formula, symmetry, case, functional, average DOS within approximately ±0.2 eV of the Fermi level [states/eV per atom]
YNbPd, I4mm, "(110) surface, 6.8 Å film", DFT-PBE, 0.934